Calculations on CuYP in I4₁md, tetragonal with DFT-PBEsol yield a V/N of 17.0 A^3/atom.